First-principles data

Q: What does r2SCAN give for O<sub>4</sub>SnTi [I4<sub>1</sub>md, No. 109]?
A: The calculated minimum direct energy gap is 2.20 eV.

In experiments on Ni2O4Si (Fd-3m), the shear modulus is 106 GPa (spinel, single crystal, 298 K).
Task: estimate the r2SCAN+U result for Ni<sub>2</sub>O<sub>4</sub>Si spinel.
Answer: shear modulus μ 110 GPa and tensile modulus 283 GPa

Task: estimate the r2SCAN result for NaO<sub>2</sub>Pr [I4<sub>1</sub>/amd, No. 141].
Answer: V/N 15.8 Å³/atom

Task: estimate the r2SCAN result for CdO<sub>4</sub>Zn<sub>3</sub> [Pmn2<sub>1</sub>, No. 31].
Answer: calculated density 6.05 g/cm3, energy relative to competing phases 25 meV atom⁻¹ and cohesion energy 3.62 eV atom⁻¹

Task: estimate the r2SCAN result for CeRhSb [Pnma, No. 62].
Answer: calculated density 8.95 g/cm3, energy relative to competing phases -34 meV atom⁻¹, cohesion energy 5.07 eV atom⁻¹ and electronic density of states at the Fermi level N(E<sub>F</sub>) 0.98 per eV per atom

Q: What does PBEsol give for Ga<sub>7</sub>La<sub>8</sub>MgO<sub>24</sub> [P-1, No. 2]?
A: The shear modulus μ is 69 GPa and the tensile modulus is 181 GPa.

Q: What does r2SCAN give for BaPSn [P4/nmm, No. 129]?
A: The bulk modulus B is 38 GPa.

Q: What does r2SCAN+rVV10 give for ilmenite-type O<sub>3</sub>TiZn [R-3, No. 148]?
A: The splitting between the lowest and next conduction bands at the conduction band minimum is 0.39 eV, the minimum splitting between the top two valence bands near the VBM is 0.00 eV, the m<sub>h</sub>* along the lightest direction is 1.68 m_0, the maximum eigenvalue of the hole effective-mass tensor is 1.78 m_0, the splitting between the spin-up and spin-down valence band maxima is 0.00 eV and the vertical energy spacing from the valence band edge to the next band below is 0.59 eV.